When the (111) surface of L12 ScIn3 (space group Pm-3m) (10.3 Å film) is calculated with r²SCAN (remark: doubtful), the density of electronic states g(E) within roughly 0.2 eV on either side of the Fermi level is 0.486 states/eV per atom. We ran r²SCAN on a 2D sheet of 6R-TaSe₂ (space group R3m, No. 160) (2 ML) and found that its density of electronic states g(E) within roughly 0.2 eV on either side of the Fermi level is 0.649 states/eV per atom. When a 2D sheet of 3R-NbS₂ (space group R3m, No. 160) (5 ML) is calculated with LDA, the density of electronic states g(E) within roughly 0.2 eV on either side of the Fermi level is 0.919 states/eV per atom. We ran LDA on a 2D sheet of trigonal ZrTe₂ (space group P-3m1, No. 164) (2 ML) and found that its density of electronic states g(E) within roughly 0.2 eV on either side of the Fermi level is 0.326 states/eV per atom. When the (100) surface of TaNbSe8 (space group P422) (18.0 Å film) is calculated with LDA, the density of electronic states g(E) within roughly 0.2 eV on either side of the Fermi level is 0.299 states/eV per atom. We ran PBEsol on a (110)-oriented cubic CuSe surface (space group F-43m, No. 216) (slab thickness = 9.6 Å) and found that its density of electronic states g(E) within roughly 0.2 eV on either side of the Fermi level is 0.765 states/eV per atom. When the (110) surface of NiSi2 (space group Fm-3m) (7.7 Å film) is calculated with LDA (remark: doubtful), the density of electronic states g(E) within roughly 0.2 eV on either side of the Fermi level is 0.265 states/eV per atom. When a (10-10)-oriented trigonal MoTiN₂ surface (space group P-3m1, No. 164) (slab thickness = 7.4 Å) is calculated with LDA, the density of electronic states g(E) within roughly 0.2 eV on either side of the Fermi level is 0.571 states/eV per atom. We ran PBE on a (001)-oriented CrB-type NbB surface (space group Cmcm, No. 63) (slab thickness = 9.5 Å) and found that its density of electronic states g(E) within roughly 0.2 eV on either side of the Fermi level is 0.306 states/eV per atom. We ran PBEsol on a (110)-oriented B2 MoW surface (space group Pm-3m, No. 221) (slab thickness = 11.1 Å) (remark: doubtful: the k-mesh, or the interpolation on it, may be too coarse) and found that its density of electronic states g(E) within roughly 0.2 eV on either side of the Fermi level is 0.709 states/eV per atom. When hexagonal Hf₃As₂S₃ (space group P-62m, No. 189) is calculated with PBE, the density of electronic states g(E) within roughly 0.2 eV on either side of the Fermi level is 0.155 states/eV per atom, the second-order elastic constant C11 is 213.4 GPa, the second-order elastic constant C12 is 95.10 GPa, the second-order elastic constant C13 is 40.42 GPa, the second-order elastic constant C33 is 125.6 GPa and the second-order elastic constant C44 is -10.77 GPa. We ran PBE on a (110)-oriented tetragonal Al₂NiRu surface (space group P4/mmm, No. 123) (slab thickness = 4.2 Å) and found that its density of electronic states g(E) within roughly 0.2 eV on either side of the Fermi level is 0.730 states/eV per atom.